DFT results

PBEsol+D3(BJ) run on CuSe [P63mc] (remark: doubtful: it includes the strain energy of another functional's geometry) finished: energy per atom referenced to the P63/mmc structure = 16.35 meV atom⁻¹
LDA run on WC-type niobium mononitride [P-6m2] (remark: doubtful: it includes the strain energy of another functional's geometry) finished: energy per atom referenced to the P63/mmc structure = -26.67 meV atom⁻¹
GFN1-xTB (tight binding) run on rhombohedral carbon [R-3m], R-3m configuration 1 prior to optimization finished: energy per atom referenced to the P63/mmc structure = 0.56 meV atom⁻¹
LDA run on cubic PtSb (platinum antimonide) [F-43m] (remark: doubtful: it includes the strain energy of another functional's geometry) finished: energy per atom referenced to the P63/mmc structure = 410.8 meV atom⁻¹
MACE-MPA-0 (machine-learned potential) run on antifluorite disodium oxide finished: energy per atom referenced to the P63/mmc structure = -162.6 meV atom⁻¹
rVV10 run on α-quartz SiO2 [P3221] finished: energy per atom referenced to the P63/mmc structure = -49.22 meV atom⁻¹
RPBE run on NaCl-type strontia finished: energy per atom referenced to the P63/mmc structure = -94.43 meV atom⁻¹
PET-OMAD-S (machine-learned potential) run on cubic indium monosulfide [Fm-3m] (remark: doubtful: it includes the strain energy of another functional's geometry) finished: energy per atom referenced to the P63/mmc structure = 63.58 meV atom⁻¹